DFT results

ordered Na0.5Li0.5TaO3 in R3, No. 146, +3% [1-100] uniaxial strain, lateral dimensions fixed | GGA-PBEsol | m_e* 0.68 m_0